First-principles data

At the HSE06 level, the point defect Na_W in 2H-WS2 (remark: a less sure level) shows a zero phonon line (hole capture at charge -2) of 0.98 eV, a relaxation energy (hole capture at charge -2) of 0.04 eV, an emission peak if radiative (hole capture at charge -2) of 0.94 eV and an emission width at 300 K (hole capture at charge -2) of 0.10 eV. At the PBEsol on r²SCAN+rVV10 geometries level, a zero-bias junction of w-Al0.67Sc0.33N(0001) with Ti-terminated TiN(111) on both sides (8 cation planes thick, ordered alloy with zigzag chains of the rarer cation, rock-salt TiN strained to fit the film, single domain, with 1/3 N added for each outermost cation at its top interface, at the bottom electrode) (remark: the same calculation in r2SCAN+rVV10 missed its lab check; the electrode is strained by up to 5.6%; an interface reacted; carriers spilled into the film in r2SCAN+rVV10, so barriers and fields reflect a pinned band edge, not the interface; includes any change in the interface's bonding) shows a change in the electron barrier on polarization switching (pointing away from the electrode minus toward it) of -1.08 eV. According to scalar-relativistic r²SCAN, a pair of neutral V and Re atoms in vacuum (unrestricted formalism, lowest electronic state obtained) has a net number of unpaired spins (1.3 Å apart) of 0.00, a net number of unpaired spins (1.4 Å apart) of 0.00, a net number of unpaired spins (1.5 Å apart) of 0.00 and a net number of unpaired spins (1.6 Å apart) of 0.00. According to LAK on r²SCAN geometries, a Ga atom (neighbours O at 1.88, 1.89 and 1.93 Å; nearest metal Zn at 2.98 Å; 1.85 Å from the defect) with the most spin in its sphere at an O vacancy (charge +1; the missing O was bonded to 1 In and 3 Ga; nearest metals Ga at 1.8 Å, Ga at 2.1 Å, Ga at 2.5 Å, In at 2.5 Å and Ga at 3.2 Å) in a-InGaZnO (In:Ga:Zn = 1:4:1) (remark: a learned potential made the glass; this form is never the stable one in HSE06) has a net s spin on the atom (in its PAW sphere) of 0.179 electrons, a net p spin on the atom (in its PAW sphere) of 0.131 electrons and a net d spin on the atom (in its PAW sphere) of -0.002 electrons.